| Crystal | Symmetry | System | Theory | Lattice parameter along the a axis [angstrom] | c-axis length [angstrom] | ρ [g/cc] | Mean distance to the closest neighbouring atom [angstrom] |
|---|---|---|---|---|---|---|---|
| V3InO6 | R3 | spins ferromagnetic | GGA-PBE | 6.058 | 21.74 | 2.621 | 1.770 |